Computed values

formula  space group  case  theory  remark  result
Pd2Fe5V  I4/mmm, tetragonal  -  PET-OMat-S (machine-learned potential)  doubtful: it relaxed to a cell whose proportions differ from the given one's by over 8%  volume 13.0 Å³/atom
Ir3Mn  I4/mmm, tetragonal  neutral Ir-on-Mn antisite (IrMn), 32-atom cell, Ir-rich  PBEsol  -  formation energy 0.12 eV
Ga3Al3SbP2As3  Cm  -  PET-OMAD-S (machine-learned potential)  -  shear modulus (Hill average) 38.09 GPa; Young's modulus (Hill average) 96.05 GPa; highest zone-centre vibration of the computed cell 392.8 cm⁻¹; energy of mixing from GaAlPAs and GaAlSbAs in the R3m structure 0.523 meV/atom; Poisson's ratio (Hill average) 0.261; Vickers hardness (empirical estimate) 5.752 GPa
Rh2CuAl8  C2/m  (010) surface, 20.4 Å film  LDA  -  work function 4.60 eV
HgCd2S2Se  Cmc2_1, orthorhombic  -  Stillinger-Weber (force field)  -  shear modulus (Hill average) 32.17 GPa; Young's modulus (Hill average) 81.71 GPa; Poisson's ratio (Hill average) 0.270; longitudinal speed of sound in a polycrystal 4.097 km/s; transverse speed of sound in a polycrystal 2.300 km/s; elastic Debye temperature 257.6 K
TaCo4Al3  I4/mmm  (100) surface, 10.2 Å film  HSE06  -  calculated band gap 0.00 eV
PdPtSi  Pm, monoclinic  -  PBEsol  -  density of states within about 0.4 eV of the Fermi level 0.217 states/eV per atom
Al3Ni2Sc  P6_3/mmc, hexagonal  -  PBEsol  -  density of states within about 0.4 eV of the Fermi level 0.419 states/eV per atom
(11-20) VPbAsO6 surface  P312, trigonal  5.0 Å film  SevenNet-0 (machine-learned potential)  -  surface energy 0.24 J/m2
RhGeTe  Pbca  (100) surface, 9.5 Å film  r2SCAN  -  mean distance to the nearest neighbour 2.464 Å; distance between the film's outermost nuclei 8.194 Å; shortest distance between two atoms 2.328 Å
β-Nb2C  P-31m  Rh substituting for Nb, 1 in 18  r2SCAN  -  substitution energy 1.09 eV
NiPd3Co2Fe6  P4mm, tetragonal  Cr at the Fe position (CrFe) (site 3 of 6), 8.33% Cr  PBEsol  doubtful  lattice constant a 2.628 Å; lattice constant c 20.92 Å; mean distance from the doped site to its 12 nearest neighbours 2.579 Å; change in volume per atom -0.579 %
FeAl3  P42/mnm  -  HSE06  -  onset of strong absorption (10 per μm) 1.548 eV; reflectance at 589 nm 44.32 %; refractive index at 589 nm 4.561; extinction coefficient at 589 nm 1.357; refractive index at 193 nm 1.437; extinction coefficient at 193 nm 2.808
WC-type NbN  -  Co at the Nb position (CoNb), 1 in 18  HSE06  -  density of states within about 0.4 eV of the Fermi level 0.059 states/eV per atom
Ga12Mg  Im-3, cubic  -  PET-OMat-S (machine-learned potential)  -  formation energy 0.00 eV/atom
La3Rh2PtSn3  P-62m  -  PBEsol  -  bulk modulus 107 GPa
PbFeO3  R-3, rhombohedral  -  rVV10  -  net magnetic moment 0.40 μB/atom
Ru2Mg2P  C2/m, monoclinic  neutral H interstitial (H_{i}), 30-atom cell, from the pure elements  r²SCAN+D3(BJ)-ATM  -  formation energy 0.29 eV
Sn2Sr3O7  Cmcm, orthorhombic  Rb at the Sr position (RbSr) (5-fold site), 1 in 6  MACE-MPA-0 (machine-learned potential)  -  substitution energy 4.37 eV
CuTa2O6  Imm2  -  PBEsol  -  bulk modulus 169 GPa
CdSn7O8  Pmm2  sheet, 1 layer  r²SCAN+rVV10  -  calculated band gap 1.78 eV
AlSr2BaO4F  I4/mcm, tetragonal  Y at the Sr position (YSr), 1 in 8  HSE06  -  calculated widest gap near the Fermi level 4.826 eV; calculated gap between filled and empty levels 1.095 eV; net spin moment of the cell 1 μB; largest spin moment on one atom 0.349 μB
FeAlO4  I41md  neutral Fe-on-Al antisite, 36-atom cell, from the pure elements  PBEsol  not the ground state  formation energy 3.49 eV
Au2TlKI4  I222, orthorhombic  -  evGW@r²SCAN  doubtful: the step to a band edge, which was taken from another method's bands, may not hold here  calculated band gap 4.31 eV
(110) AuKRbAs surface  Ama2, orthorhombic  7.3 Å film  r2SCAN  doubtful: it includes the strain energy of another functional's geometry  surface energy 0.50 J/m2
ZnAg4Sr  P3m1, trigonal  Ca at the Sr position (CaSr), 1 in 9  MS0  doubtful: it includes the strain energy of another functional's geometry  substitution energy 0.08 eV
CoC6N6H3  P-31m, trigonal  neutral Li interstitial (Li_{i}), 32-atom cell, from the pure elements  r2SCAN  -  formation energy -0.89 eV
(010) Zn2NiSc3 surface  Cmmm, orthorhombic  13.7 Å film  MS-PBEl  -  calculated band gap 0.00 eV
Hg4CdZnS2Se4  Cm, monoclinic  -  Stillinger-Weber (force field)  -  volume 26.1 Å³/atom
Sn2HgBi2  P4/mbm  (100) surface, 12.9 Å film  HSE06  -  density of states within about 0.2 eV of the Fermi level 0.237 states/eV per atom
Ca3ScNBi2  Immm, orthorhombic  -  r2SCAN  -  volume 25.2 Å³/atom
corundum-type V2O3  R-3c, rhombohedral  Pt at the vanadium position (Pt_{V}), 1 in 16  r2SCAN  -  substitution energy 6.38 eV